At the hybrid DFT (HSE06) level, the Al-Cl pair (AlZr–ClO) in monoclinic ZrO$_{2}$ (charge -1, spin 1/2, on the O site with 3 Zr at a mean 2.09 Å, about C1 symmetry, nucleus: Zr with 7 O at 2.05 to 2.31 Å, 5.65 Å from the atom with the most spin) (remark: hardly checked against measurements for such a metal; much of the isotropic part may be the PAW potential's error; the isotropic part is numerically unsure by about 3 MHz; the orbital term is left out, and may be large; the isotropic part lacks core polarization) shows a principal ⁹¹Zr hyperfine value (smallest in size) of -5.57 MHz, a principal ⁹¹Zr hyperfine value (middle in size) of -6.58 MHz and a principal ⁹¹Zr hyperfine value (largest in size) of -7.00 MHz.

According to hybrid DFT (HSE06), Hf-site Y (YHf) in ordered Hf$_{0.5}$Zr$_{0.5}$O$_{2}$ (Pc) (polar orthorhombic phase, Hf and Zr in alternate (001) planes, charge +1, spin 1, about C1 symmetry, nucleus: Zr with 7 O at 2.06 to 2.24 Å, 4.21 Å from the atom with the most spin) (remark: a lower, rearranged state exists; the defect's images may have set the spin's place; the isotropic part is numerically unsure by about 3 MHz; the isotropic part lacks core polarization) has a principal ⁹¹Zr hyperfine value (smallest in size) of 6.12 MHz, a principal ⁹¹Zr hyperfine value (middle in size) of 6.78 MHz and a principal ⁹¹Zr hyperfine value (largest in size) of 7.26 MHz.